{"formula": "monoclinic F8 Ge2 Si1", "sg": "C2/m, No. 12", "xc": "r2SCAN+rVV10", "hole mass (along b) [m_e]": 1.8, "hole mass (at 9° from the normal to the ab plane) [m_e]": 6.4, "hole mass (at 9° from a) [m_e]": 33}
{"formula": "tetragonal Au3 Ba2 Sn1 Zn4", "sg": "P4̄m2, No. 115", "xc": "r2SCAN", "resistivity times mean free path along worst axis [×10⁻¹⁶ Ω m²]": 47.9}